First-principles data

LDA run on wurtzite aluminum arsenide (101̄0) (P6₃mc, No. 186), 3.5 Å film finished: electron affinity (EA) = 3.56 eV; vs experiment: AlAs (F-43m): electron affinity 3.5 eV (300 K)
PBE+D3 run on orthorhombic CsGeBrI₂ (Pmm2, No. 25), selenium replacing iodine (site 1 of 3), 25% Se (remark: doubtful) finished: net magnetic moment of the simulation cell (spin only) = 0.026 Bohr magnetons, highest spin magnetic moment among all atomic sites = 0.006 Bohr magnetons
PBE run on tetragonal Hf₃TiCN₃ (P4mm, No. 99) (remark: without LO-TO splitting) finished: highest phonon wavenumber at q = 0 (without LO–TO splitting) = 603 cm^-1
PBE+D3(BJ) run on orthorhombic BiSbS₂I₂ (Pmn2₁, No. 31), two-dimensional crystal, 1 layer finished: cleavage energy Ecl = 0.45 J/m^2
r2SCAN run on K2PtC2 (P-3m1), (11-20) surface, 5.1 Å film finished: VBM depth below vacuum = 1.21 eV
PBE run on aluminum antimonide finished: compression modulus = 50 GPa; vs experiment: bulk modulus 59.3 GPa (sphalerite, 300 K, from elastic constants, ultrasonic wave propagation)
r2SCAN+rVV10 run on TaNb2CN2 (Immm), (010) surface, 8.8 Å film (remark: doubtful: it includes the strain energy of another functional's geometry) finished: γ_surf = 1.53 J/m^2
r2SCAN run on fluorite-type SrCl2 (Fm-3m), (110) surface, 17.1 Å film finished: mean nearest-neighbour distance = 2.974 Å, extent of the slab's atomic coordinates along the surface normal = 14.97 Å, closest atom–atom distance = 2.877 Å
r2SCAN run on monoclinic Al₂NiAg (P2/m, No. 10) (remark: doubtful: it includes the strain energy of another functional's geometry) finished: ΔH_mix relative to AlAg (R3̄m) and AlNi (R3̄m) = 76.77 meV per atom
PBEsol run on CuPt-ordered In₀.₅Ga₀.₅As (112̄0), 12.5 Å film finished: electron affinity (EA) = 4.16 eV
PBE run on dhcp palladium (101̄0), 9.5 Å film finished: mean density of states in a window of roughly ±0.2 eV centred on EF = 2.144 states/eV per atom
LDA run on monoclinic ordered Cd₀.₂Zn₀.₈Te₀.₁S₀.₅Se₀.₄ (Pm, No. 6) finished: ρ_calc = 5.173 g cm⁻³, mean nearest-neighbour distance = 2.361 Å, cell length a = 6.808 Å, b lattice parameter = 3.944 Å, unit-cell edge length c = 16.32 Å, β (conventional cell) = 97.97 deg
PBEsol+D3(BJ) run on rhombohedral BaHgO₂ (112̄0) (R3̄m, No. 166), 4.2 Å film finished: electron affinity (EA) = 0.96 eV
PBEsol run on tetragonal CsScF₄ (100) (I4̄m2, No. 119), 4.1 Å film finished: VBM depth below vacuum = 7.78 eV
PBEsol run on orthorhombic TaWO₄ (100) (Cmmm, No. 65), 3.5 Å film finished: mean density of states in a window of roughly ±0.2 eV centred on EF = 0.611 states/eV per atom
PBE run on Fe2S3 (R-3c) finished: V/N = 13.9 Å³/atom